RPBE run on V_O close to the interface in SiO2/Si(001) model 2, 1.4 Å into the Si from interface 1, total charge 0, reaction: Si-Si + H2O → Si-OH + H-Si (remark: one path at one site in one model; may include a change elsewhere in the stack; not checked against measurements) finished: initial-state energy relative to the isolated neutral site and gas-phase H2O = 0.49 eV, energy of the transition state with respect to the neutral site plus free H2O = 1.71 eV, EFS − E(site⁰) − E(H2O, gas) = 0.56 eV
hybrid DFT (HSE06) run on unbroken, regular In-O bond in the vicinity of the a-SiO2-on-a-InGaZnO4 interface (model no. 2), 0.2 Å into the amorphous SiO2 from interface 2, total charge 0, reaction: In-O + H2O → In-OH + H-O (remark: one path at one site in one model; the bonds that change differ from those named; the reactants have a lower arrangement; not checked against measurements) finished: initial-state energy relative to the isolated neutral site and gas-phase H2O = 0.20 eV
r²SCAN+rVV10 run on O vacancy near the interface of m-HfO2(001) on a-SiO2, 2.2 Å into the amorphous SiO2 from interface 1, total charge 0, reaction: Si-Si + H2O → Si-OH + H-Si (remark: one path at one site in one model; an end point may not be fully relaxed; may include a change elsewhere in the stack; not checked against measurements) finished: initial-state energy relative to the isolated neutral site and gas-phase H2O = -0.46 eV, EFS − E(site⁰) − E(H2O, gas) = -1.52 eV
RPBE run on an O vacancy near the interface of SiO2 on the polar faces of 4H-SiC, 3.1 Å into the amorphous SiO2 from interface 1, the Si face, (0001), of 4H-SiC against SiO2, total charge 0, reaction: Si-Si + H2O → Si-OH + H-Si (remark: one path at one site in one model; not checked against measurements) finished: initial-state energy relative to the isolated neutral site and gas-phase H2O = 0.49 eV, EFS − E(site⁰) − E(H2O, gas) = -0.10 eV